{"compound": "Bi2Sr2Te5", "space_group": "P-3m1", "method": "r2SCAN+rVV10", "specific isochoric heat capacity c_v at T = 298 K [J/(g K)]": 0.179}
{"compound": "AlGaS3", "space_group": "Cmc21", "method": "r2SCAN and r2SCAN+rVV10", "high-frequency dielectric constant": 5.57, "ionic dielectric constant": 3.94, "refractive index n": 2.36, "optical anisotropy Δn": 0.355, "electronic zero-frequency reflectivity R(0)": 0.164, "high-frequency polarizability α_∞ [Å³ per formula unit]": 14.1}
{"compound": "AlCdCl4", "space_group": "P-1", "system": "n-type conduction", "method": "r2SCAN with spin–orbit coupling", "thermopower at 300 K for a doping level of 1e+18 cm⁻³ [uV/K]": -470, "thermopower at 300 K for a doping level of 1e+19 cm⁻³ [uV/K]": -275, "thermopower at 300 K for a doping level of 1e+20 cm⁻³ [uV/K]": -109, "thermopower at 300 K for a doping level of 1e+21 cm⁻³ [uV/K]": -24}
{"compound": "Al3ScN4", "space_group": "Cm", "method": "r²SCAN", "specific isochoric heat capacity c_v at T = 298 K [J/(g K)]": 0.704}